| Crystal | Case | Method | Remark | Result |
|---|---|---|---|---|
| Al substituting for Zr near the a-ZrO2/a-Al2O3 interface | at a depth of 4.7 Å in amorphous ZrO2 from interface 1, 6-fold coordinated by O | TASK | one site in one model; a metastable level in HSE06; the glass itself may hold the carrier; involves a charge at which the stack's own anions bond to each other; not converged with the cell's size; the same calculation in HSE06 missed its lab check | thermodynamic transition level ε(+1/0) relative to the valence band maximum of amorphous ZrO2 0.42 eV |
| individual Pb atom on a free-standing 1H-MoS2 monolayer in which O occupies one S site of the upper S plane | at the saddle point for penetration through the sheet | r2SCAN+rVV10 | - | closest Pb–Mo distance 2.46 Å; deformation energy, E_def, of the 2D sheet 8.19 eV |